First-principles data

Q: What does r2SCAN meta-GGA give for TiW5Al2 [P-4m2]?
A: The density of states within about 0.2 eV of the Fermi level is 0.427 states/eV per atom.

Q: What does vdW-DF-cx give for Ni5GaSe2 [I4/mmm]?
A: The density of states within about 0.2 eV of the Fermi level is 0.543 states/eV per atom.

Task: estimate the r2SCAN meta-GGA result for Rh4Zn3As [I4/mmm].
Answer: density of states within about 0.2 eV of the Fermi level 0.245 states/eV per atom

Q: What does rev-vdW-DF2 give for monoclinic TaHf2Te6 [C2/m, No. 12]?
A: The density of states within about 0.2 eV of the Fermi level is 0.456 states/eV per atom.